Calculations on C₉H₁₃AgBr₂N₄S [P1̄] with r2SCAN+rVV10 yield a field gradient Vzz (Ag) of 3.14 ×10²¹ V/m², a field gradient's asymmetry (Ag) of 0.55, a field gradient Vzz (S) of 21.8 ×10²¹ V/m², a field gradient's asymmetry (S) of 0.64, a quadrupole coupling size (S) of 36.6 MHz and a highest NQR line (S) of 19.5 MHz.
With r2SCAN+rVV10, we obtain for C10H10N2O6 [P21/c] a field gradient Vzz (N) of -6.84 ×10²¹ V/m², a field gradient's asymmetry (N) of 0.40, a quadrupole coupling size (N) of 3.38 MHz and a highest NQR line (N) of 2.87 MHz.
Calculations on C₉H₁₄BrCl₃ [P1̄] with r2SCAN+rVV10 yield a field gradient Vzz (Br) of 65.8 ×10²¹ V/m², a field gradient's asymmetry (Br) of 0.01, a quadrupole coupling size (Br) of 491 MHz and a highest NQR line (Br) of 245 MHz.
With r2SCAN+U, we obtain for TlNp2F8 [C2/m] a field gradient Vzz (Tl) of 2.15 ×10²¹ V/m² and a field gradient's asymmetry (Tl) of 0.58.
Calculations on La₄MgIn₂ [R3̄m] with DFT (r2SCAN) yield a field gradient Vzz (Mg) of -0.23 ×10²¹ V/m², a field gradient's asymmetry (Mg) of 0.00, a quadrupole coupling size (Mg) of 1.11 MHz, a highest NQR line (Mg) of 0.334 MHz, a field gradient Vzz (In) of -1.32 ×10²¹ V/m² and a field gradient's asymmetry (In) of 0.00.
With DFT (r2SCAN), we obtain for Al2HfO5 [Cmcm] a field gradient Vzz (Al) of 1.98 ×10²¹ V/m², a field gradient's asymmetry (Al) of 0.29, a quadrupole coupling size (Al) of 7.04 MHz, a highest NQR line (Al) of 2.08 MHz, a field gradient Vzz (Hf) of -5.94 ×10²¹ V/m² and a field gradient's asymmetry (Hf) of 0.45.
With DFT (r2SCAN), we obtain for Mg₂Ga₄Ge [I4/mmm] a field gradient Vzz (Mg) of -0.16 ×10²¹ V/m², a field gradient's asymmetry (Mg) of 0.72, a quadrupole coupling size (Mg) of 0.771 MHz, a highest NQR line (Mg) of 0.214 MHz, a field gradient Vzz (Ga) of 6.47 ×10²¹ V/m² and a field gradient's asymmetry (Ga) of 0.59.
With r2SCAN+rVV10, we obtain for SrLaAgSeS₂ [Cmcm] a field gradient Vzz (Ag) of 4.13 ×10²¹ V/m², a field gradient's asymmetry (Ag) of 0.32, a field gradient Vzz (Sr) of -3.53 ×10²¹ V/m², a field gradient's asymmetry (Sr) of 0.37, a quadrupole coupling size (Sr) of 26.0 MHz and a highest NQR line (Sr) of 4.28 MHz.